Simulation summary

Compound & System & Functional & Remark & Result \\
\hline
a-HfO2 with a surface OH coverage of 6.7 per nm² & reaction HfCl4 → HfCl3* + Cl* at a full inhibitor layer of hexafluoroacetylacetone (enol) (bound by Hhfac + OH* → C5HO2F6* + H2O; 2.5 per nm²), less one molecule per cell,, 1.19 nm² surface unit cell, gas-phase pressure of 10 Pa & transition-state theory on optB88-vdW//r²SCAN+rVV10 & not checked against measurements; one patch of a glass that a learned potential made; the reference layer relaxed to a lower form; with estimated vibrations & Arrhenius activation energy of the reaction from the adsorbed state at 250 °C 0.42 eV; log10(k/s⁻¹) from the adsorbed state at 250 °C 7.9; lg(k_rev/s⁻¹), T = 250 °C 5.3; log10 of the forward rate per site in s⁻¹ at 250 °C, ignoring the reverse reaction 4.1 \\
a-SiO2 with a surface OH coverage of 4.1 per nm² & reaction [C6H5O3P]H* + MoO2Cl2 → [C6H5O3P]MoO2Cl* + HCl at a full inhibitor layer of phenylphosphonic acid (bound by PhPO3H2 + OH* → PC6H6O3* + H2O; 3.4 per nm²), less one molecule per cell,, 1.45 nm² surface unit cell, gas-phase pressure of 10 Pa & transition-state theory on HSE06-D3(BJ)//r²SCAN+rVV10 & not checked against measurements; one patch of a glass that a learned potential made; the slab has a lower form; with estimated vibrations & Arrhenius activation energy of the reaction from the adsorbed state at 400 °C 1.14 eV; log10(k/s⁻¹) from the adsorbed state at 400 °C 4.7; log10 of the reaction probability at 400 °C -2.0 \\
β-Si3N4(0001) surface terminated with 6.0 Si-H and 6.0 NH groups per nm² & reaction Si-H* + Ru(EtCp)2 → Si-Ru(EtCp)* + EtCpH (Ru(EtCp)2 = bis(ethylcyclopentadienyl)ruthenium), 1.50 nm² surface unit cell, gas-phase pressure of 10 Pa & transition-state theory on optB88-vdW//r²SCAN+rVV10 & r2SCAN+rVV10 missed its lab check on sticking probabilities & Arrhenius activation energy of the reaction from the adsorbed state at 250 °C 2.54 eV; log10(k/s⁻¹) from the adsorbed state at 250 °C -11.9; lg(k_rev/s⁻¹), T = 250 °C 8.4; log10 of the reaction probability at 250 °C -21.3 \\
clean Cu(111) & reaction Ru(EtCp)2 → C14H17Ru* + H* (by C-H scission; Ru(EtCp)2 = bis(ethylcyclopentadienyl)ruthenium) at a full inhibitor layer of butanoic acid (bound by nPrCOOH → C4H7O2* + ½ H2; 6.1 per nm²), less one molecule per cell,, 1.48 nm² surface unit cell, gas-phase pressure of 10 Pa & transition-state theory on r²SCAN+rVV10 & not checked against measurements; an unconfirmed saddle; the inhibitors move aside, over an unknown barrier; with estimated vibrations & Arrhenius activation energy of the reaction from the adsorbed state at 250 °C 1.96 eV; log10 A (s⁻¹), reaction from the adsorbed state, 250 °C 13.9; log10(k/s⁻¹) from the adsorbed state at 250 °C -5.0; lg(k_rev/s⁻¹), T = 250 °C 10.8; log10 of the reaction probability at 250 °C -18.2 \\
bare Ru(0001) & reaction Hf(MeCp)2Me2 → C14H19Hf* + H* (by C-H scission; Hf(MeCp)2Me2 = dimethylbis(methylcyclopentadienyl)hafnium), 1.57 nm² cell, gas at 10 Pa & transition-state theory on optB88-vdW//r²SCAN+rVV10 & r2SCAN+rVV10 missed its lab check on sticking probabilities; a higher saddle may lie on the way; a lower path may exist; the adsorbed molecule has a nearly broken bond; with estimated vibrations & Arrhenius activation energy of the reaction from the adsorbed state at 250 °C 0.30 eV; log10(k/s⁻¹) from the adsorbed state at 250 °C 9.7 \\
TiN (100), bare & reaction Ru(tmm)(CO)3 → Ru(tmm)(CO)2* + CO* (Ru(tmm)(CO)3 = tricarbonyl(trimethylenemethane)ruthenium) at a full inhibitor layer of 1-octanethiol (bound by OctSH → C8H17S* + ½ H2; 5.6 per nm²), 1.78 nm² surface unit cell, gas-phase pressure of 10 Pa & transition-state theory on rev-vdW-DF2//r²SCAN+rVV10 & not checked against measurements; from a constrained structure, not a true saddle; with estimated vibrations & Arrhenius activation energy of the reaction from the adsorbed state at 250 °C 6.85 eV; log10(k/s⁻¹) from the adsorbed state at 250 °C -54.7; log10 of the reaction probability at 250 °C -70.9 \\
clean W(110) & reaction [C4H11O3Si]H* + Hf(NMe2)4 → [C4H11O3Si]Hf(NMe2)3* + HNMe2 (Hf(NMe2)4 = tetrakis(dimethylamido)hafnium) at a full inhibitor layer of butyltrihydroxysilane (bound by Si(nBu)(OH)3 → SiC4H11O3* + ½ H2; 5.4 per nm²), 1.48 nm² surface unit cell, gas-phase pressure of 10 Pa & transition-state theory on rev-vdW-DF2//r²SCAN+rVV10 & not checked against measurements; from a constrained structure, not a true saddle; with estimated vibrations & Arrhenius activation energy of the reaction from the adsorbed state at 250 °C 3.82 eV; log10(k/s⁻¹) from the adsorbed state at 250 °C -28.3; log10 of the reaction probability at 250 °C -43.8 \\